{"compound": "Mn2Fe7", "space_group": "P-3m1", "system": "(02-23) surface", "method": "DFT-r2SCAN", "surface energy [J/m²]": 1.98}